First-principles data

Q: What does rMS-RPBEl give for a neutral copper-site vacancy in MgYNiCu (space group #216) (32-atom host supercell)?
A: The DOS near E_F (about ±0.4 eV) is 0.670 states/eV per atom.